Computed values

## Pd7Sn3 (space group C2/m), (001) biaxial strain, ε = +3%
r²SCAN+SOC results
density of states within about 0.2 eV of the Fermi energy: 0.400 states/eV per atom

## AgNi2VS4 (space group P-42m)
DFT-r2SCAN results
mean atomic volume: 20.6 A^3/atom

## Pb3CdTe4 (space group Amm2)
DFT (LDA) results
remark: doubtful
hole effective mass (harmonic mean over directions): 0.166 mₑ

## MnAuCu (space group I4mm)
DFT-PBEsol results
mass density: 12.40 g cm⁻³
average nearest-neighbor distance: 2.626 Å
unit-cell edge length a: 3.204 Å
unit-cell edge length c: 8.233 Å
average distance from the Cu site to its 10 nearest neighbors: 2.663 Å

## HfNi4Au (space group F-43m)
DFT (LDA) results
density of states within about 0.2 eV of the Fermi energy: 0.612 states/eV per atom

## CdHgSeTe (space group Pmm2)
LAK results
mean atomic volume: 34.3 A^3/atom

## AgInSe2 (space group R-3m)
DFT-HSE06 results
C11: 106.7 GPa
C12: 45.99 GPa
C13: 42.81 GPa
C33: 86.45 GPa
C44: -38.23 GPa

## Cu4In3Sn3Sb2 (space group R3m), in the unit cell of Au4In3Sn3Sb2
DFT-PBEsol results
density of states within about 0.4 eV of the Fermi energy: 0.464 states/eV per atom

## Cs2RbVF6 (space group P-1)
DFT-r2SCAN results
theoretical band gap on the k-point mesh, which may exceed the true gap (0 if below 0.1 eV): 1.13 eV

## AuAgSn4 (space group Imma)
DFT-r2SCAN results
unit-cell edge length a: 8.999 Å
cell parameter along the b axis: 13.40 Å
unit-cell edge length c: 10.10 Å
mass density: 8.504 g cm⁻³
average nearest-neighbor distance: 2.873 Å
shortest interatomic distance involving Au: 2.864 Å

## BaCdBiBr (space group P4/nmm)
DFT-r2SCAN results
mean atomic volume: 33.1 A^3/atom

## MnAl2 (space group P4/mmm), in the unit cell of MnGa2
SCAN results
density of states within about 0.2 eV of the Fermi energy: 0.420 states/eV per atom
average electron speed at the Fermi level: 5.392 10⁵ m/s
spin polarization near E_F: -14.37 %
largest atomic spin magnetic moment: 2.186 μB

## BeZnSi2P4 (space group Aem2)
LAK results
theoretical energy band gap: 0.52 eV

## CaO2 (calcium peroxide) (space group I4/mmm)
AM05 results
theoretical minimum direct band gap: 2.889 eV

## CsCl-type RhIn (space group Pm-3m), (001) biaxial strain, ε_∥ = +3%, ε_⊥ = 0
WC results
density of states within about 0.2 eV of the Fermi energy: 0.575 states/eV per atom
average electron speed at the Fermi level: 3.949 10⁵ m/s
strain energy per atom: 28.84 meV atom⁻¹
mean in-plane stress σ_∥ (positive = tensile): 8.907 GPa

## ScMnF5 (space group C2/c)
DFT-r2SCAN results
remark: without LO-TO splitting
highest Γ-point phonon frequency: 592 cm⁻¹